{"formula": "Cd2Al3", "sg": "P-3m1", "xc": "rMS-RPBEl", "density of states within about 0.2 eV of the Fermi energy [states/eV per atom]": 0.376}
{"formula": "InRhCa", "sg": "Pnma", "xc": "GGA-PBEsol", "heat of formation [eV per atom]": -0.52}
{"formula": "ordered TiRhGa0.5Al0.5", "sg": "P-6m2", "xc": "optB88-vdW", "density of states within about 0.2 eV of the Fermi energy [states/eV per atom]": 0.661}
{"formula": "GaNiV4C2", "sg": "P-6m2", "xc": "mBEEF", "power reflection coefficient at 589 nm [%]": 55.48, "RI at 589 nm": 3.903, "589 nm extinction coefficient": 3.321, "RI at 193 nm": 1.837, "193 nm extinction coefficient": 2.531}